[HSE06 ΔSCF on r2SCAN+rVV10 geometries] bare w-ZnO(10-10), Si atom (in C4H13N2Si; bonded to H and 2 N, and to O of the surface) of the adsorbed product of the step SiH(NMe2)3 → SiH(NMe2)2* + NMe2*, coverage 0.75 per nm² (remark: not checked against measurements; the product may have lower forms): core-level Si 2p3/2 binding-energy shift (relative to Si bonded to H and 3 N in gaseous SiH(NMe2)3) = 1.10 eV
[r2SCAN ΔSCF on r2SCAN+rVV10 geometries] a-HfO2 (6.7 F/nm²), Si atom (bonded to H and 3 C) of intact adsorbed SiHMe3, coverage 0.84 per nm² (remark: not checked against measurements; one small patch, and a learned potential made the glass; the surface is metastable, as it has a lower form): core-level Si 2p3/2 binding-energy shift (relative to Si bonded to H and 3 C in gaseous SiHMe3) = 0.39 eV, initial-state part of the Si 2p3/2 shift (relative to Si bonded to H and 3 C in gaseous SiHMe3) = 1.55 eV, final-state (screening) part of the Si 2p3/2 shift (relative to Si bonded to H and 3 C in gaseous SiHMe3) = -1.16 eV
[HSE06 ΔSCF on r2SCAN+rVV10 geometries] GaAs(110) with coadsorbed OH and H, one on each first-layer Ga and As atom, respectively, Si atom (in Cl5Si2; bonded to 2 Cl and Si, and to O of the surface) of the adsorbed product of the step O-H* + Si2Cl6 → O-Si(SiCl3)Cl2* + HCl (SiCl3 = trichlorosilyl), coverage 0.74 per nm² (remark: not checked against measurements; the surface is metastable, as it has a lower form; the product may have lower forms): core-level Si 2p3/2 binding-energy shift (relative to Si bonded to 3 Cl and Si in gaseous Si2Cl6) = -1.88 eV
[HSE06 ΔSCF on r2SCAN+rVV10 geometries] amorphous SiO2 with a surface OH density of 4.1 nm⁻², Si atom (in C2H7O2Si; bonded to 2 O and C, and to O of the surface) of the adsorbed product of the step O-SiMe(OMe)2* + H2O → O-SiMe(OH)(OMe)* + MeOH (earlier: SiMe(OMe)3 binds at O-H and loses OMe as MeOH), coverage 0.69 per nm² (remark: not checked against measurements; one small patch, and a learned potential made the glass; the surface is metastable, as it has a lower form; the product may have lower forms): core-level Si 2p3/2 binding-energy shift (relative to Si bonded to 3 O and C in gaseous SiMe(OMe)3) = 0.53 eV